First-principles data

Formula	Symmetry	Case	Method	Interfacial work of adhesion W<sub>a</sub> to (0001)-oriented magnesium, computed with the PBEsol functional [J/m2]
tetragonal RhLa<sub>8</sub>Ge<sub>5</sub>	No. 82	partner: Mg(0001), face: (1 0 1)	DFT-PBEsol	1.41